According to rSCAN, Be2 Cd1 Hg1 Te4 in P3m1, no. 156 (remark: doubtful: it includes the strain energy of another functional's geometry) has a heat of formation of -0.32 eV/atom.
According to DFT-PBEsol, Hg2 S1 Se2 Te1 Zn2 in Pmm2, no. 25 has a volume per atom of 25.8 Å^3/atom.
At the DFT-PBEsol level, Hg1 S1 Se4 Zn4 in R3m, no. 160 shows a heat of formation of -0.58 eV/atom.
At the DFT-PBEsol level, Ba1 N2 Ti1 in P4/nmm, no. 129 (remark: without LO-TO splitting) shows a top zone-centre optical mode of 787 cm-1.